Simulation summary

According to SCAN, Ta₃SiGe₄ in P4̄3m, cubic (remark: doubtful: it includes the strain energy of another functional's geometry) has a SiGe–TaGe mixing energy (F4̄3m endmembers as reference) of 111.2 meV per atom.